Calculated properties

the SnO2 (rutile) (101)[010] STGB was studied in HSE06 (remark: from thin grains and few k-points, so it can be tenths of an eV off), where its theoretical Eg equals 2.95 eV, its topmost occupied level with respect to the bulk VBM equals -0.07 eV and its lowest empty level referenced to the bulk CBM equals -0.04 eV.
Within r2SCAN+rVV10, the band of the up-and-down vibration of H bonded to three Co (one mode per cell) at the reacting site after the step EtSH → SEt* + H* (EtSH dissociates at a bond to H) on pristine Co(0001) (simulation cell of 0.8 nm²) (remark: not checked against measurements; the product may have lower forms) is found to have a per-cell infrared absorption intensity for light polarized normal to the surface of 0.0 km/mol.
Hf incorporated on the Si sublattice in alpha-Si3N4 (Wyckoff 6c, CN = 4 (N), d_avg = 1.74 Å) was studied in r2SCAN with HSE06 band edges (remark: spin-orbit coupling matters here, and is left out; less sure for a partly filled d or f shell; the carriers may be the host's own; a charge may not be stable; the host's gap may be too narrow), where its (1-/2-) double acceptor level above the valence band equals 5.65 eV and its (1-/2-) double acceptor level below the conduction band equals 0.48 eV.
Within ωB97M-V without VV10//ωB97X-D3(BJ), gaseous InCl2(NH3) (name: amminedichloroindium) is found to have a μ of 5.65 D.